InZnF₃ (Pm3̄m); r2SCAN; V/N: 14 Å^3/atom
TaRhSr₂O₆ (P2₁/c); r2SCAN; V/N: 13 Å^3/atom
Mo₄Ti₃ (R3̄m); r2SCAN; V/N: 16 Å^3/atom
RhPb₁₅S₃₂ (C2); HSE06; V/N: 24 Å^3/atom
Ga₂Fe₆B (P6̄2m); r2SCAN; V/N: 12 Å^3/atom
CdCa₈Ba₇O₁₆ (Pmn2₁); r2SCAN0; V/N: 17 Å^3/atom
Tl₇Pd₂₉ (Pmm2); r2SCAN; V/N: 16 Å^3/atom
Ni₂K₂O₃ (I2₁3); r2SCAN+U; V/N: 19 Å^3/atom
WAs2O7 (P1); r2SCAN; V/N: 14 Å^3/atom
Zr₃HfSi₅Se (Cmcm); r2SCAN; V/N: 18 Å^3/atom
ZnCuNd (Pnma); r2SCAN; V/N: 20 Å^3/atom
V₃Zn₂O₈ (R3̄m); r2SCAN+U; V/N: 11 Å^3/atom
Sn₃O₂F₂ (Pbcn); r2SCAN+rVV10; V/N: 17 Å^3/atom
LiNd3CuHf(SO4)4(TeO3)4 (P1); r2SCAN+U; V/N: 14 Å^3/atom
Mn₂Pa (Fd3̄m); r2SCAN; V/N: 16 Å^3/atom
KB5C (P4/nmm); r2SCAN; V/N: 10 Å^3/atom